Simulation summary

| crystal | symmetry | system | method | remark | result |
|---|---|---|---|---|---|
| Mn at the Mo(110)/TiN(111) coincidence interface with N-terminated TiN | - | solute replacing the most open Mo atom, one per 0.98 nm², 14:13 surface-cell coincidence, 0.8° rotation, strain on TiN 0.2% and -2.7% | DFT (r2SCAN) | not checked against measurements; an idealized interface, with no sites tried inside the TiN | segregation energy from a substitutional site in bulk Mo (negative if bound) -0.10 eV |
| gallium zinc oxide (amorphous, 1 Ga per 5 Zn) | - | O atom (of a hydroxyl; neighbours Zn at 2.02 Å (which has 4 O), Zn at 2.06 Å (4 O), Zn at 2.07 Å (2 O); H at 1.017 Å; 1.02 Å from the defect) at interstitial H (charge -1; as a hydroxyl; nearest metals Zn at 2.5 Å, Zn at 2.5 Å, Zn at 2.6 Å, Zn at 2.6 Å and Zn at 2.9 Å) | HSE06 on r2SCAN geometries | such values missed their lab check; a learned potential made the glass; it may ionize in a larger cell; metals trap two of the electrons, and in HSE06 such forms are almost never as stable as charge +1; includes a lasting rearrangement of the glass; the sign means little, as η is near 1 | quadrupole coupling C_Q of ¹⁷O 2.85 MHz; field-gradient asymmetry η 0.88 |
| tetragonal SrTiO3 | - | Ag-on-Ti substitution (Ag(Ti)), charge 0, spin 1/2, about C1 symmetry, nucleus: Ag with 6 O at 1.97 to 2.11 Å, part of the defect and with the most spin | r2SCAN on HSE06 geometries | this charge is never the stable one; some of the distortion may be the host's own | net spin on the atom (in its Voronoi cell) 0.362 electrons |
| ordered Hf0.5Zr0.5O2 | Pc | H–Sr defect pair (H(i)–Sr(Hf)), polar orthorhombic phase, Hf and Zr in alternate (001) planes, charge -1, atom: Sr with 8 O at 2.26 to 3.07 Å, part of the defect | PBEsol ΔSCF on r2SCAN geometries | such values missed their lab check, which had only other elements | core-level Sr 3d binding-energy shift (relative to Sr on Hf's site at charge -2) 0.21 eV |
| monoclinic Ga2O3 | - | Ti–Al defect pair (Ti(Ga)–Al(Ga)), charge 0, spin 1/2, on the Ga site with 6 O at a mean 2.00 Å and the Ga site with 6 O at a mean 2.00 Å, about C1 symmetry, nucleus: Ga with 4 O at 1.82 to 1.86 Å, 3.33 Å from the atom with the most spin | PBEsol on HSE06 geometries | - | quadrupole coupling eQVzz/h of ⁶⁹Ga 14.6 MHz; net spin on the atom (in its Voronoi cell) 0.002 electrons |
| ordered AlSb0.5As0.5 | P-4m2 | C-on-Al substitution (C(Al)), atomically ordered alloy | hybrid DFT (HSE06) | this method missed its lab check on levels | zero phonon line (hole capture at charge 0) 0.90 eV; relaxation energy (hole capture at charge 0) 0.16 eV; mean phonon energy (hole capture at charge 0) 31 meV; lower bound on the Huang Rhys factor (hole capture at charge 0) 5.2; classical barrier to nonradiative capture (hole capture at charge 0) 0.83 eV; emission peak if radiative (hole capture at charge 0) 0.73 eV |
| amorphous phase of In-Ga-Zn-O with 3:1:1 cation stoichiometry | - | O atom (bonded to 3 In and 1 Ga at 2.00 to 2.31 Å), pristine structure from quench run 6 | LAK on r2SCAN geometries | such values missed their lab check; a learned potential made the glass | quadrupole coupling C_Q of ¹⁷O 2.68 MHz |
| AlSb | F-43m | pure shear stress on the (111) plane in the [1-10] direction | DFT (r2SCAN) | - | strain energy (at 21% shear strain) 100.1 meV/atom; strain energy (at 24.5% shear strain) 132.2 meV/atom; strain energy (at 28% shear strain) 166.4 meV/atom; strain energy (at 31.5% shear strain) 201.6 meV/atom; strain energy (at 35% shear strain) 236.7 meV/atom |
| the gas-phase dissociative electron attachment e⁻ + Co(NMe2)2 → Co(NMe2) + NMe2⁻ | - | - | CCSD(T)//ωB97X-D3(BJ) | not checked against measurements; a ground state's spin is unsure | thermochemical threshold energy at 0 K 2.64 eV |
| clean W(110) surface | - | C atom (bonded to 3 H and C) of intact adsorbed EtI, adsorbed at a surface density of 0.88 × 10¹⁴ per cm² | r2SCAN+rVV10 | at best metastable, as a reacted form is lower | shortest bond length C-H 1.09 Å; longest bond length C-H 1.10 Å; bond length C-C 1.50 Å; height above the adsorbate-free surface's top heavy atom 3.8 Å |
| diffusion of the interstitial H in bulk NiAl | - | - | DFT-PBEsol | the same calculation in r2SCAN missed its lab check | migration barrier 0.56 eV |
| wurtzite AlN | P63mc | vanadium (V, which isn't a vacancy) on Al's site, net spin 0 μB at charge +2 and 1 μB at charge +1 | DFT (r2SCAN) | such values missed their lab check | relaxation energy (charge +2, from the geometry of charge +1) 0.70 eV; Huang Rhys factor (charge +2, from the geometry of charge +1) 8.0; effective phonon energy (charge +2, along the +2/+1 configuration coordinate) 81 meV; relaxation energy (charge +1, from the geometry of charge +2) 0.73 eV; Huang Rhys factor (charge +1, from the geometry of charge +2) 8.5; effective phonon energy (charge +1, along the +2/+1 configuration coordinate) 79 meV |